Simulation summary

PBE+U predicts that F18Fe7Sr2 (#2) has a formation energy per atom of -2.92 eV atom⁻¹.